First-principles data

strontium nitride chloride in R-3m by r2SCAN+rVV10 -> net magnetic moment μ 0.0 μB/atom
GaAc3O6 in P21/c by r²SCAN -> net magnetic moment μ 0.0 μB/atom
Th3YC3O in Pm-3m by r²SCAN -> net magnetic moment μ 0.0 μB/atom
MnLiN in R-3m by r²SCAN -> net magnetic moment μ 0.0 μB/atom
Ba2BiSbF2 in P-4m2 by r2SCAN+rVV10 -> net magnetic moment μ 0.0 μB/atom
Bi2Ni3S2 in C2/m by r²SCAN -> net magnetic moment μ 0.0 μB/atom
alpha-TiNBr in Pmmn by r2SCAN+D4 -> net magnetic moment μ 0.0 μB/atom
LuRu3B2 in P6/mmm by PBEsol -> net magnetic moment μ 0.0 μB/atom
MgAgAs-type hafnium nickel tin by r2SCAN+rVV10 -> net magnetic moment μ 0.0 μB/atom
AgScS2 in R3m by r2SCAN+rVV10 -> net magnetic moment μ 0.0 μB/atom
Na2Cs3GeAs3 in P-62m by r2SCAN+rVV10 -> net magnetic moment μ 0.0 μB/atom
Li2Zr2P3 in R-3m by r²SCAN -> net magnetic moment μ 0.0 μB/atom